Calculated properties

rhombohedral Cs2SnSbF (R3m, rhombohedral)
functional: HSE06 with spin-orbit coupling
proportion of Rashba-type spin texture at the VB edge calculated with HSE06: 100 %